DFT results

monoclinic Ba3In2P4 in C2/c, monoclinic, barium-site vacancy, reduced coordinates (0, 0.1, 0.25), position 4e by r²SCAN+rVV10 with HSE06 band edges => zero phonon line (electron capture at charge +4) 1.41 eV, relaxation energy (electron capture at charge +4) 0.66 eV, mean phonon energy (electron capture at charge +4) 9 meV, lower bound on the Huang Rhys factor (electron capture at charge +4) 72.9, classical barrier to nonradiative capture (electron capture at charge +4) 0.22 eV, emission peak if radiative (electron capture at charge +4) 0.76 eV
monoclinic CsCdAsSe3 in P21/c, monoclinic, erbium atom occupying a cadmium lattice site by r²SCAN+rVV10 with HSE06 band edges => zero phonon line (hole capture at charge -1) 1.50 eV, relaxation energy (hole capture at charge -1) 0.53 eV, mean phonon energy (hole capture at charge -1) 16 meV, lower bound on the Huang Rhys factor (hole capture at charge -1) 32.7, classical barrier to nonradiative capture (hole capture at charge -1) 0.44 eV, emission peak if radiative (hole capture at charge -1) 0.97 eV
orthorhombic InAsSe3 in Cmc21, orthorhombic, tin atom occupying an indium lattice site by r²SCAN+rVV10 with HSE06 band edges (remark: further charges may be stable) => zero phonon line (hole capture at charge -1) 0.80 eV, relaxation energy (hole capture at charge -1) 0.26 eV, mean phonon energy (hole capture at charge -1) 17 meV, lower bound on the Huang Rhys factor (hole capture at charge -1) 15.7, classical barrier to nonradiative capture (hole capture at charge -1) 0.27 eV, emission peak if radiative (hole capture at charge -1) 0.53 eV
tetragonal KAgO in I4/mmm, tetragonal, carbon atom occupying an oxygen lattice site by r²SCAN with HSE06 band edges => zero phonon line (hole capture at charge 0) 1.66 eV, relaxation energy (hole capture at charge 0) 0.36 eV, mean phonon energy (hole capture at charge 0) 80 meV, classical barrier to nonradiative capture (hole capture at charge 0) 1.17 eV, emission peak if radiative (hole capture at charge 0) 1.30 eV, emission width at 300 K (hole capture at charge 0) 0.42 eV